Computed values

* gas-phase dissociative ionization e⁻ + TeH(OtBu) → Te(OtBu)⁺ + H + 2 e⁻: PBE0-D3(BJ)//ωB97X-D3(BJ) (remark: not checked against measurements) thermodynamic threshold energy at 0 K 10.40 eV
* the gas-phase dissociative ionization e⁻ + MnCp(CO)2(NH3) → MnCp(CO)2 + NH3⁺ + 2 e⁻: r2SCAN-D4//ωB97X-D3(BJ) (remark: not checked against measurements; the double hybrid and the other functionals disagree; a ground state's spin is unsure) thermodynamic threshold energy at 0 K 11.12 eV
* gas-phase dissociative electron attachment e⁻ + Sc(NH2)(OEt)2 → Sc(OEt)2⁻ + NH2: ωB97M-V//ωB97X-D3(BJ) (remark: not checked against measurements) thermodynamic threshold energy at 0 K 3.59 eV
* the gas-phase dissociative ionization e⁻ + CoCp(CO)(OH2) → Co(CO)(OH2)⁺ + Cp + 2 e⁻: PBE0-D3(BJ)//ωB97X-D3(BJ) (remark: not checked against measurements; a ground state's spin is unsure) thermodynamic threshold energy at 0 K 9.02 eV
* the gas-phase dissociative ionization e⁻ + WCl4(NH2) → WCl4⁺ + NH2 + 2 e⁻: CCSD(T)//ωB97X-D3(BJ) (remark: not checked against measurements) thermodynamic threshold energy at 0 K 11.28 eV
* electron-impact ion-pair formation from gas-phase ZrCl3(NiPr2) yielding ZrCl3⁻ and rearranged NiPr2⁺: B2GP-PLYP-D3(BJ)//ωB97X-D3(BJ) (remark: not checked against measurements; a ground state's spin is unsure; spin-contaminated) thermodynamic threshold energy at 0 K 7.45 eV
* gas-phase dissociative electron attachment e⁻ + RhCp(NCMe) → Rh(NCMe) + Cp⁻, NCMe: acetonitrile: B2GP-PLYP-D3(BJ)//ωB97X-D3(BJ) (remark: not checked against measurements) thermodynamic threshold energy at 0 K 2.07 eV
* gas-phase dissociative electron attachment e⁻ + TeMe(NHtBu) → TeMe + NHtBu⁻: r2SCAN-D4//ωB97X-D3(BJ) (remark: not checked against measurements) thermodynamic threshold energy at 0 K 1.20 eV
* the gas-phase dissociative ionization e⁻ + V(SiMe3)Cl3 → V(SiMe3)Cl2⁺ (rearranged) + Cl + 2 e⁻: r2SCAN-D4//ωB97X-D3(BJ) (remark: not checked against measurements) thermodynamic threshold energy at 0 K 10.43 eV
* gas-phase dissociative ionization e⁻ + BMe2(CH2SiMe3) → BMe2 + CH2SiMe3⁺ (rearranged) + 2 e⁻: ωB97M-V//ωB97X-D3(BJ) (remark: not checked against measurements) thermodynamic threshold energy at 0 K 10.91 eV
* gas-phase dissociative electron attachment e⁻ + SeMe(tBu) → SeMe⁻ + tBu: r2SCAN-D4//ωB97X-D3(BJ) (remark: not checked against measurements) thermodynamic threshold energy at 0 K 0.55 eV
* gas-phase dissociative ionization e⁻ + MoCpBr2 → MoBr2 + Cp⁺ + 2 e⁻: CCSD(T)//ωB97X-D3(BJ) (remark: not checked against measurements) thermodynamic threshold energy at 0 K 12.42 eV
* gas-phase ion-pair formation e⁻ + BMe2(tBu) → BMe(tBu)⁺ + CH3⁻ + e⁻: B2GP-PLYP-D3(BJ)//ωB97X-D3(BJ) (remark: not checked against measurements) thermodynamic threshold energy at 0 K 10.09 eV
* the gas-phase dissociative ionization e⁻ + HfCl3(NSi2H6) → HfCl2(NSi2H6)⁺ (rearranged) + Cl + 2 e⁻: CCSD(T)//ωB97X-D3(BJ) (remark: not checked against measurements) thermodynamic threshold energy at 0 K 11.57 eV
* the gas-phase dissociative electron attachment e⁻ + CuCl(py) → CuCl⁻ + pyridine, py: pyridine: CCSD(T)//ωB97X-D3(BJ) (remark: not checked against measurements) thermodynamic threshold energy at 0 K 0.83 eV
* gas-phase dissociative electron attachment e⁻ + Co(iPr-amd)2 → Co(iPr-amd) + iPr-amd⁻, iPr-amd: N,N'-diisopropylacetamidinato: ωB97M-V//ωB97X-D3(BJ) (remark: not checked against measurements) thermodynamic threshold energy at 0 K 2.36 eV
* fragmentation of an isolated Mn(SiH3)(CO)4 molecule into Mn(CO)4⁻ and SiH3 upon electron attachment: PBE0-D3(BJ)//ωB97X-D3(BJ) (remark: not checked against measurements) thermodynamic threshold energy at 0 K 0.26 eV
* the gas-phase dissociative ionization e⁻ + Co(CO)(NO)(NMe3) → Co(CO)(NMe3) + NO⁺ + 2 e⁻: PBE0-D3(BJ)//ωB97X-D3(BJ) (remark: not checked against measurements) thermodynamic threshold energy at 0 K 11.44 eV
* the gas-phase ion-pair formation e⁻ + SiCl3(OtBu) → SiCl2(OtBu)⁺ + Cl⁻ + e⁻: CCSD(T)//ωB97X-D3(BJ) (remark: not checked against measurements) thermodynamic threshold energy at 0 K 8.21 eV
* gas-phase ion-pair formation e⁻ + Pt(OH)(Me-amd) → Pt(Me-amd)⁺ + OH⁻ + e⁻, Me-amd: N,N'-dimethylacetamidinato: r2SCAN-D4//ωB97X-D3(BJ) (remark: not checked against measurements) thermodynamic threshold energy at 0 K 8.85 eV
* gas-phase dissociative electron attachment e⁻ + SeMe(NiPr2) → SeMe⁻ + NiPr2: r2SCAN-D4//ωB97X-D3(BJ) (remark: not checked against measurements) thermodynamic threshold energy at 0 K 0.08 eV
* gas-phase dissociative electron attachment e⁻ + Ga(OH)(Me-amd)2 → Ga(Me-amd)2⁻ (rearranged) + OH, Me-amd: N,N'-dimethylacetamidinato: ωB97M-V//ωB97X-D3(BJ) (remark: not checked against measurements) thermodynamic threshold energy at 0 K 3.24 eV
* gas-phase dissociative ionization e⁻ + Htriaz → triaz⁺ + H + 2 e⁻, parent molecule: 1,3-diisopropyltriazene, triaz: the neutral radical of the 1,3-diisopropyltriazenido ligand: CCSD(T)//ωB97X-D3(BJ) thermodynamic threshold energy at 0 K 10.39 eV
* electron-impact ion-pair formation from gas-phase LaCl3(CO) giving LaCl2(CO)⁺ and Cl⁻: r2SCAN-D4//ωB97X-D3(BJ) (remark: not checked against measurements) thermodynamic threshold energy at 0 K 7.58 eV
* gas-phase dissociative electron attachment e⁻ + V(NtBu)Br3 → VBr3⁻ + NtBu: B2GP-PLYP-D3(BJ)//ωB97X-D3(BJ) (remark: not checked against measurements; the double hybrid and the other functionals disagree) thermodynamic threshold energy at 0 K 2.33 eV
* gas-phase dissociative ionization e⁻ + Ge(hmds)(OH) → Ge(hmds) + OH⁺ + 2 e⁻, hmds: bis(trimethylsilyl)amido: ωB97M-V//ωB97X-D3(BJ) (remark: not checked against measurements) thermodynamic threshold energy at 0 K 17.35 eV
* the gas-phase dissociative ionization e⁻ + TaCl4(Me-amd) → TaCl3(Me-amd) + Cl⁺ + 2 e⁻, Me-amd: N,N'-dimethylacetamidinato: ωB97M-V//ωB97X-D3(BJ) (remark: not checked against measurements) thermodynamic threshold energy at 0 K 16.77 eV
* the gas-phase dissociative electron attachment e⁻ + WOF4(AsH3) → WOF3(AsH3) + F⁻: CCSD(T)//ωB97X-D3(BJ) (remark: not checked against measurements; some of this molecule's thresholds have a large triples correction) thermodynamic threshold energy at 0 K 1.78 eV
* the gas-phase dissociative ionization e⁻ + HfH(NMe2) → HfH + NMe2⁺ (rearranged) + 2 e⁻: ωB97M-V//ωB97X-D3(BJ) (remark: not checked against measurements; the spin-orbit correction may lower a closed shell slightly too much) thermodynamic threshold energy at 0 K 9.77 eV
* gas-phase dissociative ionization e⁻ + Ta(NtBu)F → Ta(NtBu)⁺ + F + 2 e⁻: CCSD(T)//ωB97X-D3(BJ) (remark: not checked against measurements; a ground state's spin is unsure) thermodynamic threshold energy at 0 K 13.06 eV
* the gas-phase dissociative ionization e⁻ + GaMe2(NMe2) → GaMe2 + NMe2⁺ (rearranged) + 2 e⁻: r2SCAN-D4//ωB97X-D3(BJ) (remark: not checked against measurements) thermodynamic threshold energy at 0 K 9.17 eV
* the gas-phase dissociative ionization e⁻ + Pt(MeCp)HMe2 → Pt(MeCp)Me2⁺ + H + 2 e⁻: r2SCAN-D4//ωB97X-D3(BJ) (remark: not checked against measurements) thermodynamic threshold energy at 0 K 9.43 eV